otherwise adsorbate-free β2(2×4) GaAs(001), reaction CH3* → CH3(g) (desorption of a radical) at a surface As atom, a neighbouring As bears nothing, the dimer is a top one, 2.55 nm² cell by rev-vdW-DF2//r2SCAN+rVV10 (remark: not checked against measurements) => calculated desorption energy 1.50 eV
otherwise H-terminated 4H-SiC(000-1) with bilayer steps, reaction NH2* → NH2(g) (desorption of a radical) at a surface Si atom at a step's edge, adjacent Si-H group, surface supercell of 2.62 nm² by RPBE//r2SCAN+rVV10 (remark: not checked against measurements) => calculated desorption energy 3.86 eV
H-precovered AlN(0001), reaction H* → H(g) (desorption of a radical) at a surface Al atom, H coverage of 3/4 monolayer, surface supercell of 1.00 nm² by HSE06-D3(BJ)//r2SCAN+rVV10 (remark: not checked against measurements) => calculated desorption energy 3.74 eV